DFT results

WCoP (001) [No. 62], slab thickness = 6.7 Å by PBE (remark: doubtful: it includes the strain energy of another functional's geometry) => specific surface energy 2.47 J/m²
Ba4F4I3Cl [No. 107] by SevenNet-l3i5 (machine-learned potential) => modulus of rigidity (Hill average) 9.59 GPa, Young's modulus E in the Hill approximation 24.39 GPa, highest Γ-point phonon frequency of the simulation cell 270.5 cm-1, excess enthalpy over a mechanical mixture of P4/nmm BaFI and P4/nmm BaFCl 12.00 meV/atom, VRH Poisson's ratio 0.271, v_L (polycrystal) 2.512 km s⁻¹
Pd2Pt2GeSi [No. 47], neutral vacant platinum site, 24-atom supercell, referenced to the pure elements by r2SCAN => E_f 1.49 eV
Sn3Si2CGe4 [No. 44] by PBE (remark: doubtful: it includes the strain energy of another functional's geometry) => excess enthalpy over a mechanical mixture of Imm2 Si5CGe4 and Imm2 Sn5CGe4 -27.27 meV/atom
Sn2HfS2Se4 [No. 8] by HSE06@PBE => computed VBM–CBM gap 1.04 eV
ordered Ge0.5Sn0.5O2 (001) [No. 14], slab thickness = 10.3 Å by PBEsol => valence band maximum below the vacuum level 7.23 eV
WNbTa2O8 [No. 47] by PBE (remark: doubtful: it includes the strain energy of another functional's geometry) => ΔH_f -2.35 eV per atom
calcite-type LuBO3 by PBEsol => computed VBM–CBM gap 4.91 eV
Na2BaS2 (11-20) [No. 164], slab thickness = 9.1 Å by HSE06@PBE => computed smallest direct gap 3.388 eV
Mo2WS6 [No. 8], sheet, layer count 1 by PBEsol => E_vac − E_CBM 4.26 eV
MoSSe [No. 8], sheet, 3 monolayers by LDA (remark: doubtful) => valence band maximum below the vacuum level 5.43 eV
GaInO3 (0001) [No. 148], slab thickness = 9.5 Å by PBE => specific surface energy 0.99 J/m²
BN [No. 187], neutral vacant nitrogen site (site 2 of 2), supercell of 48 atoms, under nitrogen-rich conditions by PET-OMat-S (machine-learned potential) (remark: doubtful: it includes the strain energy of another functional's geometry) => E_f 7.11 eV
ordered In0.5Ga0.5Se [No. 8] by PBE+D3(BJ) => average interlayer spacing 8.141 Å
WZ GaAs (11-20), slab thickness = 6.0 Å by PW91 => specific surface energy 0.53 J/m² [observed: GaAs (F-43m): surface energy 0.76 J/m² ((110) face, fracture surface energy)]
ordered Sc0.75Al0.25N (11-20) [No. 166], slab thickness = 7.8 Å by HSEsol (remark: doubtful: the step to a band edge, which was taken from another method's bands, may not hold here) => computed smallest direct gap 1.252 eV